Simulation summary

silver mercury fluoride Ag2HgF6 [P-1, #2] by r2SCAN+rVV10 => electron effective mass for density of states calculations 6.7 m0, conduction band effective density of states Nc at 300 K 4.4e+20 cm⁻³, energy of the next same-spin conduction band above the lowest conduction band 0.04 eV, effective mass of holes 2.1 m0, effective hole mass for density of states calculations 5.7 m0, effective density of states for holes at T = 300 K 3.4e+20 cm⁻³
Heusler ScCo2Ga by DFT (r2SCAN) => heat of formation -0.35 eV atom⁻¹
silver palladium telluride AgPd2Te2 [C2/m, #12] by DFT (r2SCAN) => Fermi-level density of states 0.70 per eV per atom
sodium yttrium tin bromide NaYSn2Br8 [P2/m, #10] by r2SCAN + spin-orbit coupling => hole-band spin splitting 0.00 meV, k-linear spin-splitting coefficient of the valence band 0.00 eV Å, conduction-band spin splitting Δc 0.00 meV, conduction-band spin-splitting constant α 0.00 eV Å
CaGa2Cl8 [C2/m] by r2SCAN+rVV10 => Pugh's ductility index (B/G) 2.98, longitudinal sound velocity 2.48 km/s, transverse acoustic velocity 1.19 km/s, average sound velocity 1.34 km/s, Debye temperature (ΘD) 132 K, minimum lattice contribution to the thermal conductivity 0.30 W/m·K
intermetallic Zn2Ga10Sn [Fmmm, #69] by DFT (r2SCAN) => mean Zn Bader volume 15.8 Å3, mean Ga Bader volume 18.4 Å3, mean Sn Bader volume 27.3 Å3
zirconium palladium phosphide Zr3Pd4P3 [Pnma, #62] by DFT (r2SCAN) => mean Bader charge on zirconium atoms 1.67 e, mean Bader charge on palladium atoms -0.48 e, mean Bader charge on phosphorus atoms -1.04 e
intermetallic BaLaPt2 [R-3m, #166] by DFT (r2SCAN) => luminous transmittance of a 10 nm thick film 41 %, spectral extent of optical hyperbolicity 0.00 eV, average interband dielectric loss factor ε″ over the 800–2500 nm band 2.9
clinopyroxene MnGeO3 by r2SCAN+U => mean Bader charge on manganese atoms 1.58 e, mean Bader charge on germanium atoms 2.45 e, mean Bader charge on oxygen atoms -1.34 e
calcium gold antimonide Ca3Au2Sb [P-3m1, #164] by DFT (r2SCAN) => mean Bader charge on calcium atoms 1.40 e, mean Bader charge on gold atoms -1.26 e, mean Bader charge on antimony atoms -1.69 e
C8H6AgN3 [P21/c] by r2SCAN+rVV10 => E above hull 232 meV/atom, E_coh per atom 5.12 eV atom⁻¹, calculated density 2.33 g/cm^3
C14H15NO7 [P21, #4] by r2SCAN+rVV10 shifted to the HSE06 gap => direct absorption edge (α = 1 μm⁻¹) 3.67 eV, theoretical optical absorption onset relative to Eg 0.00 eV, direct absorption edge (α = 10 μm⁻¹) 3.67 eV, 589 nm absorption coefficient due to k-conserving transitions 0.00 per μm, ideal solar conversion efficiency of a 0.5 micron thick PV cell without phonon-assisted absorption 0.6 %